MoVS2Se2 in P-6m2, neutral vanadium vacancy defect (Va_V), 24 atoms per supercell, pure elements as reference; r²SCAN+D3(BJ) (remark: doubtful: the cell, or its vacuum, may be too small for this result); defect formation energy: 5.20 eV
YIn7P8 in P4/mmm, well-separated dopants; DFT-r2SCAN; density of states within about 0.4 eV of the Fermi level: 0.435 states/eV per atom
YCuBi2(100) in P4/nmm, film 6.7 angstroms in thickness; DFT-HSE06 (remark: doubtful: it includes the strain energy of another functional's geometry); surface energy: 0.76 J/m²
Si2CGe(100) in C2, film 6.9 angstroms in thickness; DFT-HSE06; electron affinity: 4.33 eV
ZrCoNi5Si6 in Cmm2; MACE-MPA-0 (machine-learned potential); highest zone-centre vibration of the computed cell: 439.5 cm⁻¹; energy of mixing from ZrCo6Si6 and ZrNi6Si6 in the P6/mmm structure: -4.538 meV/atom
In2GeTe6 in C2/c, (100) surface, 12.4 Å film; N12-SX; electron affinity: 4.24 eV
Zr2NiP2 in P63/mmc; DFT-r2SCAN; volume: 16.1 Å³ per atom
MgCu2SiS4 in Pmn21, Re substituting for Cu, 1 in 8; DFT-PBEsol (remark: doubtful: differences from other cells or methods may come from unequal k-meshes, smearings or other settings); largest spin moment on one atom: 0.755 μB
InGaB2N4 in I-42m, neutral In vacancy defect (Vac_In), cell size N_atoms = 32; r²SCAN+rVV10; net spin moment of the cell: 3 μB; largest spin moment on one atom: 0.502 μB
Ca2InBi5 in I4/mmm, neutral Ca-on-Bi antisite (Ca_Bi) (next to 6 Bi, 4 Ca and 2 In), 32 atoms per supercell, pure elements as reference; DFT-r2SCAN; defect formation energy: -1.06 eV
CaNi5 in P6/mmm; PBEsol+DMFT; largest lasting moment of a d shell in the paramagnet: 0.334 μB; largest instantaneous moment of a d shell: 1.014 μB
Pt2AgSe3 in P-3m1; DFT-PBEsol; shear modulus (Hill average): 23.17 GPa; Young's modulus (Hill average): 62.51 GPa; elastic constant C11: 119.5 GPa; elastic constant C12: 52.11 GPa; elastic constant C13: 53.25 GPa; elastic constant C33: 78.14 GPa
Ba2Pd6BSb in C2/m, neutral B interstitial (B_i), cell size N_atoms = 30; DFT-r2SCAN (remark: doubtful: the average over energy may be far from the value at the Fermi level itself, and can even change the other way); density of states within about 0.4 eV of the Fermi level: 0.449 states/eV per atom
Sc2BiSbTe6 in Cm, neutral Sc interstitial (Sc_i), cell size N_atoms = 30; HSE06+D3(BJ); calculated gap between filled and empty levels: 0.000 eV
ScPtSn(10-10) in P63mc, film 7.8 angstroms in thickness; DFT-HSE06 (remark: doubtful: it includes the strain energy of another functional's geometry); surface energy: 1.69 J/m²
Sc5Sn2Sb in I4/mcm, neutral Sb-on-Sc antisite (14-fold site), 32-atom cell, from the pure elements; r²SCAN+SOC (remark: doubtful: it includes the strain energy of another functional's geometry); defect formation energy: 1.89 eV
Cs2NiPdC4N4Br2 in I4/mmm; DFT (LDA); net moment: 0.14 μB per atom
vanadium(IV) selenide (VSe2), two-dimensional crystal; optB86b-vdW+U; electron affinity: 5.36 eV
CoPtCu4 in P-3m1, (10-10) surface, 9.0 Å film; WC; net moment: 0.27 μB per atom
IrCu3Al6 in P3m1; PET-OMAD-S (machine-learned potential); bulk modulus: 117 GPa
Ca2Mg2Ag3Au5In4 in Cm; DFT-PBEsol; calculated band gap: 0.00 eV
Li5Tl2 in R-3m, neutral Li vacancy defect (Vac_Li) (site 1 of 3), supercell of 28 atoms, under lithium-rich conditions; r²SCAN+D3(BJ) (remark: doubtful: it includes the strain energy of another functional's geometry); defect formation energy: 0.92 eV
vanadium monoboride (VB) in I41/amd, (110) facet, film 6.3 angstroms in thickness; DFT-PBEsol; work function: 4.66 eV
Sc6GeS5 in C2/m, P-for-S substitution (P_S) (site 3 of 3), sublattice concentration 1/20; DFT-HSE06; substitution energy: 0.31 eV
YbNi4As2 in P42/mnm, (001) surface, 5.5 Å film; DFT-HSE06; work function: 4.04 eV
ordered Zr0.2Ti0.8S2 in P-3m1; r²SCAN+D3(BJ); lattice constant a: 3.464 Å; lattice constant c: 28.58 Å
Mn5Rh(10-10) in P-62m, film 3.8 angstroms in thickness; DFT-PBEsol (remark: doubtful: the cells may differ in a second way, such as a distortion that only some of them made, so their differences needn't come from the stated change); work function: 3.68 eV
Pt4Ni(110) in I4/m, film 4.3 angstroms in thickness; DFT-HSE06; density of states within about 0.2 eV of the Fermi level: 0.501 states/eV per atom; spin polarisation near the Fermi level: -30.25 %; largest spin moment on one atom: 1.519 μB
Ni3GeSi(11-20) in P-6m2, film 9.5 angstroms in thickness; DFT-r2SCAN; mean distance to the nearest neighbour: 2.314 Å; distance between the film's outermost nuclei: 7.858 Å; shortest distance between two atoms: 2.167 Å
Ca3AlO in Pm-3m, Zn-for-Ca substitution (Zn_Ca), sublattice concentration 1/24; DFT-r2SCAN; lattice constant a: 4.814 Å; mean distance from the doped site to its 2 nearest neighbours: 2.662 Å; change in volume per atom: -0.607 %
Ti2TeSe6 in C2/m, two-dimensional crystal, 1-layer; r²SCAN+D3(BJ); ionization potential: 5.56 eV
CsVS3, slab model of the (100) surface, with a thickness of about 10 Å, orientation given in the ordered crystal's own axes; DFT (LDA) (remark: doubtful); ionization potential: 4.48 eV